Task: estimate the DFT (r2SCAN) result for monoclinic B2La3N3 (P2/m).
Answer: shear modulus of elasticity 68.6 GPa, Young's modulus 170 GPa, Poisson's ratio 0.24, density 6.31 g/cm^3, bulk modulus 105 GPa and A^U 0.76